Q: What does SevenNet-l3i5 (machine-learned potential) give for NbAu4 (I4/mmm)?
A: The E_f is -0.07 eV per atom.

Task: estimate the GGA-PBEsol result for intermetallic LaPdPb (P-6m2, hexagonal).
Answer: E_f -0.73 eV per atom

Q: What does SevenNet-l3i5 (machine-learned potential) give for Cu4Rh (I4/m)?
A: The E_f is 0.02 eV per atom.

Task: estimate the PET-OMat-S (machine-learned potential) result for intermetallic WCrCo6 (Pmm2, orthorhombic).
Answer: E_f -0.01 eV per atom

Task: estimate the GGA-PBEsol result for Cs2SnIClBr2 (Pm).
Answer: E_f -1.37 eV per atom

As measured, CaH2 (Pnma) has a formation enthalpy of -186.2 kJ/mol (298 K).
Task: estimate the BLYP+D3 result for CaH2 (calcium hydride) (Fm-3m, cubic).
Answer: E_f -0.80 eV per atom

Task: estimate the WC result for intermetallic Cr3Sn (Pm-3n, cubic) (remark: doubtful: it includes the strain energy of another functional's geometry).
Answer: E_f 0.30 eV per atom

Q: What does MACE-MPA-0 (machine-learned potential) give for MoRu5Si4 (molybdenum ruthenium silicide) (P4/mmm, tetragonal)?
A: The E_f is -0.53 eV per atom.

Task: estimate the r²SCAN-L result for Ti2MnSe3S3 (Cm, monoclinic) (remark: doubtful: it includes the strain energy of another functional's geometry).
Answer: E_f -1.14 eV per atom

As measured, SiO2 (α-tridymite) has a formation enthalpy of -909.06 kJ/mol (298 K).
Task: estimate the RPA@r²SCAN result for SiO2 (I41/amd).
Answer: E_f -2.87 eV per atom

Task: estimate the HSE06 result for intermetallic TaPt7 (C2/m, monoclinic) (remark: doubtful: it includes the strain energy of another functional's geometry).
Answer: E_f -0.52 eV per atom

Q: What does PBEsol+D3(BJ) give for Ba3SiN3 (R-3, rhombohedral) (remark: doubtful: it includes the strain energy of another functional's geometry)?
A: The E_f is -1.11 eV per atom.